Calculated properties

PBEsol, on the structure from r²SCAN+U run on triclinic FeVO4 (P-1, no. 2) finished: electronic permittivity in PBEsol = 15.83